Within r2SCAN, an O atom (bonded to 2 In and 2 Zn; 3.80 Å from the defect) at interstitial H (charge +1; as a hydroxyl; nearest metals Ga at 2.3 Å, Zn at 2.6 Å, In at 2.8 Å, In at 2.9 Å and In at 3.0 Å) in InGaZnO$_{4}$ in the amorphous state (remark: such values missed their lab check; a learned potential made the glass; includes a lasting rearrangement of the glass) is found to have a ¹⁷O quadrupolar coupling constant C_Q of -3.24 MHz and an asymmetry parameter η of the electric field gradient tensor of 0.24.
An O atom (bonded to 2 In and 2 Zn; to 1 In and 2 Zn without the defect; 2.50 Å from the defect) at interstitial H (charge -1; as H on metal; nearest metals Zn at 1.7 Å, In at 2.0 Å, Ga at 2.9 Å, Zn at 2.9 Å and Zn at 3.2 Å) in amorphous phase of In-Ga-Zn-O with 3:1:2 cation stoichiometry was studied in r2SCAN (remark: such values missed their lab check; a learned potential made the glass; usually not the lowest form at this charge), where its ¹⁷O quadrupolar coupling constant C_Q equals -2.86 MHz and its asymmetry parameter η of the electric field gradient tensor equals 0.40.
Within LAK on r²SCAN geometries, an O atom (bonded to 1 Ga and 2 Zn; 2.84 Å from the defect) at an O vacancy holding two H (charge 0; as two H on metals; the missing O was bonded to 2 Ga and 1 Zn; nearest metals Ga at 1.8 Å, Zn at 2.0 Å, Zn at 2.5 Å, Zn at 2.6 Å and Zn at 3.5 Å) in a-Ga-Zn-O (cation ratio Ga:Zn = 1:2) (remark: such values missed their lab check; a learned potential made the glass; includes a lasting rearrangement of the glass) is found to have a ¹⁷O quadrupolar coupling constant C_Q of 4.14 MHz.
Within LAK on r²SCAN geometries, an O atom (bonded to 4 In at 2.11 to 2.32 Å) in amorphous phase of In-Ga-Zn-O with 5:1:3 cation stoichiometry (undefected host, quenched structure no. 4) (remark: such values missed their lab check; a learned potential made the glass) is found to have a ¹⁷O quadrupolar coupling constant C_Q of 2.97 MHz.
An O atom (bonded to 4 In; 3.44 Å from the defect) at an O vacancy holding one H (charge +1; as H on metal; the missing O was bonded to 2 In and 1 Ga; nearest metals In at 2.0 Å, In at 2.1 Å, Ga at 2.8 Å, In at 3.1 Å and Ga at 3.2 Å) in a-In-Ga-O (cation ratio In:Ga = 2:1) was studied in HSE06 on r²SCAN geometries (remark: such values missed their lab check; a learned potential made the glass; includes a lasting rearrangement of the glass), where its ¹⁷O quadrupolar coupling constant C_Q equals 2.91 MHz.
Within r2SCAN, an O atom (bonded to 4 Zn; 3.46 Å from the defect) at an O vacancy (charge +2; the missing O was bonded to 4 Zn; nearest metals Zn at 2.0 Å, Zn at 2.1 Å, Zn at 2.2 Å, Zn at 2.8 Å and Zn at 3.3 Å) in amorphous phase of In-Ga-Zn-O with 1:1:4 cation stoichiometry (remark: such values missed their lab check; a learned potential made the glass) is found to have a ¹⁷O quadrupolar coupling constant C_Q of -2.77 MHz and an asymmetry parameter η of the electric field gradient tensor of 0.77.
An O atom (bonded to 3 In and 1 Zn; 3.97 Å from the defect) at an O vacancy (charge +2; the missing O was bonded to 2 In, 1 Ga and 1 Zn; nearest metals Ga at 2.3 Å, In at 2.3 Å, In at 2.5 Å, Zn at 2.7 Å and In at 3.6 Å) in amorphous phase of In-Ga-Zn-O with 4:1:1 cation stoichiometry was studied in HSE06 on r²SCAN geometries (remark: such values missed their lab check; a learned potential made the glass; includes a lasting rearrangement of the glass), where its ¹⁷O quadrupolar coupling constant C_Q equals 1.46 MHz.
Within HSE06 on r²SCAN geometries, an O atom (of a hydroxyl; neighbours Ga at 1.88 Å (which has 4 O), Ga at 1.99 Å (5 O); H at 0.983 Å; 0.98 Å from the defect) at interstitial H (charge +1; as a hydroxyl; nearest metals Ga at 2.4 Å, Ga at 2.5 Å, Ga at 2.7 Å, Ga at 3.1 Å and Ga at 3.3 Å) in amorphous Ga2O3 (remark: such values missed their lab check; a learned potential made the glass; includes a lasting rearrangement of the glass; the sign means little, as η is near 1) is found to have a ¹⁷O quadrupolar coupling constant C_Q of 6.34 MHz and an asymmetry parameter η of the electric field gradient tensor of 0.83.